Calculated properties

Ge in Si(001) (strain +3.5%, Δμ_Cl = −0.3 eV); VASP (PBE); γ 0.623 J m⁻²; clearing chemical potential -0.905 eV; averaged surface stress 0.132 N/m; chemical-potential margin to the nearest phase boundary 0.57 eV; energy change upon segregation ΔE$_{seg}$ -0.0518 eV